Simulation summary

compound  system  theory  remark  imaginary vibrational frequency of N in the fixed host (lowest of three modes) [cm⁻¹]  vibrational frequency of N in the fixed host (middle of three modes) [cm⁻¹]  vibrational frequency of N in the fixed host (highest of three modes) [cm⁻¹]
one additional N atom incorporated in an amorphous W₃₆Si₁₄N₅₀ matrix  in one cell, at the highest saddle of the easiest endless path, with nearby atoms W 1.78, W 1.95, W 2.42 Å away  DFT-r2SCAN  a learned potential made the glass  71  415  942